Calculated properties

| Crystal | Space group | System | Functional | Mean a-axis lattice parameter in terms of the host cell [Å] |
|---|---|---|---|---|
| Mo | Im-3m, No. 229 | ordered alloy with Zn substituting for 1 of 16 Mo atoms, Mo15Zn (Pm-3m), neutral cell | r²SCAN | 3.145 |